When thermal ALD of CoSi2 on Si-terminated CoSi2(111) from Co(EtCp)2, then SiH2Cl2 (doses: 10 Pa for 2 s then 100 Pa for 10 s, with 5 s purges) is calculated with a mean-field microkinetic model on rev-vdW-DF2 (worse than guessing on published processes) (remark: this model missed its lab check; growth from the precursor alone may be false; the model has no sink for the precursor's carbon, so any that stays limits growth; no growth of CoSi2, with solid C favoured; that may be false, as this functional puts deposition too far uphill), the net Co loading per cycle at T = 200 °C is 0.00 atoms/nm², the net Si loading per cycle at T = 200 °C is 0.00 atoms/nm², the net Co loading per cycle at T = 400 °C is 0.13 atoms/nm² and the net Si loading per cycle at T = 400 °C is 0.25 atoms/nm².
We ran a mean-field microkinetic model on optB88-vdW//rev-vdW-DF2 (worse than guessing on published processes) on thermal ALD of CoSi on Co/Si-terminated CoSi(100) from Co(CH2CHCH2)(CO)3, then SiCl4, then H2 (doses: 10 Pa for 2 s then 100 Pa for 10 s then 100 Pa for 10 s, with 5 s purges) (remark: this model missed its lab check; growth from the precursor alone may be false; the model has no sink for the precursor's carbon, so any that stays limits growth; self-limited growth, off the film's composition, with solid C favoured; not yet steady) and found that its net Co loading per cycle at T = 100 °C is 0.56 atoms/nm² and its net Si loading per cycle at T = 100 °C is 0.00 atoms/nm².
We ran a mean-field microkinetic model on r2SCAN+rVV10//rev-vdW-DF2 (worse than guessing on published processes) on thermal ALD of Co on Co(0001) using CoCl₂ and O₂ (doses: 10 Pa for 2 s then 100 Pa for 10 s, with 5 s purges) (remark: this model missed its lab check; growth may be false or begin too cold, as the functionals may put it too far downhill; no growth of Co, with solid Co3O4 favoured; that may be false, as this functional puts deposition too far uphill) and found that its net Co loading per cycle at T = 100 °C is 0.00 atoms/nm², its net Co loading per cycle at T = 200 °C is 0.00 atoms/nm², its net Co loading per cycle at T = 300 °C is 0.00 atoms/nm² and its net Co loading per cycle at T = 400 °C is 0.00 atoms/nm².